Calculations on rhombohedral potassium palladium thallium sulfide KPd<sub>3</sub>TlS<sub>2</sub> [R-3m] with PET-OMAD, Reuss's bound at 300 K (on a structure that the potential relaxed and DFT didn't) yield a Reuss bulk modulus at room temperature from a machine-learning interatomic potential of 23 GPa. With a learned potential, Reuss's bound at 300 K, on a structure that the potential relaxed and DFT didn't, we obtain for cubic La-Ce-Ru-Al compound La<sub>3</sub>Ce<sub>2</sub>Ru<sub>3</sub>Al<sub>2</sub> [I2<sub>1</sub>3] a Reuss bulk modulus at room temperature from a machine-learning interatomic potential of 70.3 GPa.